| Formula | Symmetry | Case | Theory | Surface energy γ [J m⁻²] |
|---|---|---|---|---|
| NaRhSe2 | R-3m | (11-20) surface, 5.7 Å film | DFT-r2SCAN | 0.90 |